DFT results

Compound, System, Method, Upward displacement of the Si(OH) after 8.79 fs [Å], Upward displacement of the Si(OH) after 19.29 fs [Å], Upward displacement of the Si(OH) after 29.79 fs [Å], Upward displacement of the Si(OH) after 44.79 fs [Å], Upward displacement of the Si(OH) after 61.29 fs [Å], Upward displacement of the Si(OH) after 80.79 fs [Å]
"Si0.5Ge0.5(100), with OH on each dimer's Si and H on its Ge, on alternate sides of the row", "recoil ejection of Si(OH) from the surface, kick along the outward normal to the group Si(OH) as a whole, which has 2 Si-Si and 1 Si-Ge bonds to the surface and whose Si lies 2.18 Å below the highest atom, 1.22 nm² cell at 0 K, one trajectory after a recoil of 8.413 eV", r2SCAN molecular dynamics, 0.52, 1.06, 1.50, 2.02, 2.52, 3.02